Computed values

Calculations on zinc-blende mercury selenide (F4̄3m) with r²SCAN yield a net magnetic moment of 0.00 μB per atom.
Calculations on hexagonal ordered Sc₀.₂₅Ga₀.₇₅N (P6₃mc) with HSE yield a net magnetic moment of 0.00 μB per atom.
With r²SCAN, we obtain for Mg2CoH6 (Fm-3m) a volume of 7.1 Å³ per atom.
Calculations on wurtzite silicon carbide with r²SCANh yield a static dielectric constant of 9.8. In experiments on SiC (6H, P63mc), the static permittivity is 10.2 (low frequency).
Calculations on tetragonal ordered Hf₀.₅Zr₀.₅N (P4/mmm) with anisotropic Eliashberg theory in r²SCAN yield a superconducting temperature by anisotropic Eliashberg theory in r2SCAN of 13.7 K.
With r²SCAN, we obtain for Ba2MgTaO6 (Fm-3m) a root-mean-square Fermi velocity of 1.91 10⁵ m/s, a plasma frequency along a of 1.82 eV, a plasma frequency along b of 1.82 eV and a plasma frequency along c of 1.82 eV.
Calculations on tetragonal LaTcO₅ (P4/nmm) with r²SCAN with independent particles and HSE06's gap, at long wavelengths yield a long-wave birefringence by independent particles of 0.104 and a long-wave refractive index by independent particles of 2.08.
With r²SCAN, we obtain for the (103) surface plane of tetragonal PtAu₄ (I4/mmm) a work function of 5.24 eV.
With r²SCAN, we obtain for ZnSiF6 (R-3) a net magnetic moment of 0.00 μB per atom.
With r²SCAN, we obtain for tetragonal Zn₂AlPN₄ (I4̄) a net magnetic moment of 0.00 μB per atom.
Calculations on V2Mo3O14 (Pna21) with r²SCAN+U, of the electrons alone, at long wavelengths yield a birefringence of 0.094 and a refractive index of 2.289.
With r²SCAN, we obtain for rhombohedral Mn₅Fe₂H₁₂ (R3) a volume of 7.8 Å³ per atom.